{"compound": "N vacancy with added F near the interface of Si3N4 on the polar faces of GaN", "system": "1.5 Å from the Ga-face GaN (0001) interface (interface 1) into the amorphous Si3N4", "method": "r2SCAN", "remark": "one site in one model; the defect moves or rebonds away from this site; not checked against measurements", "energy required to remove the F atom to a free neutral atom at fixed defect charge +1 [eV]": 4.54, "energy required to remove the F atom to a free neutral atom at fixed defect charge 0 [eV]": 5.91, "fluorine binding energy referenced to the free atom (Fermi energy at the GaN valence-band maximum, positive if favourable) [eV]": 5.92, "binding energy relative to an isolated F atom with the Fermi level at midgap of GaN (positive = bound) [eV]": 5.18, "E_bind(F) (isolated-atom reference, exothermic positive, EF = E_CBM of GaN) [eV]": 4.98}